DFT results

EuMo2Si2C (P4/mmm, No. 123) by r2SCAN meta-GGA => net magnetization 1.09 μB/atom
LaPdSb (P6_3/mmc, No. 194) by r2SCAN meta-GGA => net magnetization 0.00 μB/atom
ScMgAg (P4/mmm, No. 123) by r2SCAN meta-GGA => net magnetization 0.00 μB/atom
Li6Ti2B6F5 (R-3m, No. 166) by DFT (PBE) => net magnetization 0.00 μB/atom
Na2WO4 (disodium tungstate) (Fd-3m, No. 227) by r2SCAN meta-GGA => net magnetization 0.00 μB/atom
AgFe(SO4)2 (C2/m) by r2SCAN meta-GGA => net magnetization 0.00 μB/atom
ZrSe2S (P21/m) by HSE06 hybrid DFT => net magnetization 0.00 μB/atom
Rb3BiF6 (R-3, No. 148) by r2SCAN meta-GGA => net magnetization 0.00 μB/atom
Th6PdSi2 (I4/mcm) by r2SCAN meta-GGA => net magnetization 0.00 μB/atom
La3Al2Ge2 (Immm, No. 71) by DFT (PBE) => net magnetization 0.00 μB/atom
LiOsWO6 (P-31c, No. 163) by r2SCAN meta-GGA => net magnetization 0.00 μB/atom
Li3Sc5Pt4Si4 (P-43m) by r2SCAN meta-GGA => net magnetization 0.12 μB/atom